The reaction O-H* + Co(acac)3 → O-Co(acac)2* + Hacac (first ligand exchange) on silanol-terminated SiO₂(101) in the α-cristobalite structure, α_OH = 4.9 OH/nm² (single silanols only) (1.63 nm² simulation cell) was studied in rev-vdW-DF2//r2SCAN+rVV10 (remark: r2SCAN+rVV10 missed its lab check on barriers; a structure isn't fully relaxed; its electronic state is in doubt; the saddle may be that of another motion), where its activation energy from the adsorbed state equals 1.41 eV, its transition state energy with respect to the isolated reactants equals 0.19 eV and its backward barrier from the adsorbed products equals 1.11 eV. Within r2SCAN on HSE06 geometries, the F(O)–Al(Sn) complex in rutile tin dioxide (charge +1, spin 1/2, about Cs symmetry, nucleus: O with 1 Al at 1.93 Å and 2 Sn at 2.09 to 2.11 Å, 2.66 Å from the atom with the most spin, mean of 2 alike) (remark: in a test radical the isotropic part was over 25% off the all-electron value) is found to have a ¹⁷O Fermi contact term of -11.6 MHz and a ¹⁷O dipolar hyperfine coupling T (A∥ = a_iso + 2T) of -13.5 MHz. An O atom (bonded to 1 In and 3 Ga at 1.86 to 2.55 Å) in non-crystalline In–Ga–Zn oxide with [In]:[Ga]:[Zn] = 1:4:1 (melt-quench model no. 5, without defects) was studied in HSE06 on r2SCAN geometries (remark: such values missed their lab check; a learned potential made the glass), where its ¹⁷O QCC (C_Q) equals 3.98 MHz. An N atom (bonded to H and 2 C, and to Ru of the surface) of intact adsorbed HNEtMe on clean Ru(0001) surface (coverage = 0.99/nm2) was studied in r2SCAN ΔSCF on r2SCAN+rVV10 geometries (remark: its lab check passed, but had no case like this), where its binding energy of the N 1s photoemission line (zero at the Fermi level, calibrated using one measured line) equals 399.73 eV. Randomly distributed substitutional Al on Si sites in CoSi₂ (cobalt disilicide) (space group Fm3̄m, cubic) (Si-site fraction 9%, overall site fraction 5.8/100) was studied in DFT (PBEsol), where its density of states at the Fermi level equals 0.40 states/(eV atom). Sr-Ti co-doped wurtzite GaN with 25% Sr and 25% Ti on the cation sites (zero external stress, random alloy modelled by one Ga₂₄Sr₁₂Ti₁₂N₄₈ SQS) was studied in HSE06 hybrid DFT (remark: not checked against measurements), where its electromechanical coupling coefficient k_t² equals 4.2 %. the reactant complex of the gas-phase abstraction Cu(hfac)(vtms) + OH → Cu(Si(CH2)(CH3)2(CHCH2))(hfac) + H2O (doublet; hfac: hexafluoroacetylacetonate, vtms: vinyltrimethylsilane, SiC5H12) was studied in PW6B95-D3(BJ)//ωB97X-D3(BJ) (remark: not checked against measurements), where its relative enthalpy at 298 K (vs. separated reactants) equals -143.0 kJ mol⁻¹. Within PBEsol ΔSCF on r2SCAN geometries, the Sn(C)–Mg(C) complex in diamond (carbon) (charge -2, atom: Mg with 9 C at 1.81 to 2.24 Å and 1 Sn at 2.29 Å, part of the defect) (remark: such values missed their lab check, which had only other elements; one k-point can split like atoms by about 0.3 eV; the frozen core may make Mg's shifts 10 to 20% too large) is found to have a Mg 2p binding energy minus that of magnesium substituting for carbon in charge state -2 of 2.08 eV. Within ωB97M-V with measured sublimation enthalpies and rev-vdW-DF2's formation energy of the solid, 5 Mo(C₆H₆)₂(g) + 3 SiHCl₃(g) + 3 H₂(g) → Mo₅Si₃(s) + 10 C₆H₆(g) + 9 HCl(g) (remark: this method missed its lab check) is found to have a heat of reaction at 298 K (ΔH) of -7.00 eV. Within r2SCAN ΔSCF on r2SCAN+rVV10 geometries, a surface N atom (bonded to 3 H and Si; donating an H bond to Br, donating 2 H bonds to N; level with the adsorbate-free surface's top heavy atom) beside reacted HBr (split into Br (with no bond to the surface) and H (on N)) on (101̄0)-oriented β-Si₃N₄ with surface concentrations of 4.5 × 10¹⁴ NH₂/cm² and 4.5 × 10¹⁴ NH/cm² (coverage = 0.76/nm2) (remark: its lab check passed, but had no case like this; other products may be lower) is found to have a binding energy E_b of the nitrogen 1s level with respect to the vacuum level of the surface without adsorbates (calibrated to one measured line) of 404.26 eV, a N 1s relative binding energy (substrate line set to zero) of 2.92 eV, a ΔBE_initial(N 1s) vs. substrate peak of 2.04 eV and a final-state contribution to the N 1s core-level shift relative to the substrate peak of 0.88 eV. the reaction N2H4* → 2 NH2* on Mo(321) precovered with 2.7 CH2CHCH2 per nm² (1.11 nm² cell) was studied in rev-vdW-DF2 (remark: this method missed its lab check on clean surfaces' barriers; any barrier to entering the layer is left out), where its apparent activation energy relative to the gas-phase reactant equals -1.26 eV. ZrO₂ (polar orthorhombic, No. 29) doped with V on 6.25% of cation sites and N on 3.12% of anion sites (zero external stress, random alloy modelled by one Zr₃₀V₂O₆₂N₂ SQS) was studied in r2SCAN+rVV10 (remark: not checked against measurements), where its lattice constant a equals 5.287 Å, its cell parameter b equals 5.044 Å and its unit-cell dimension along the c axis equals 5.073 Å.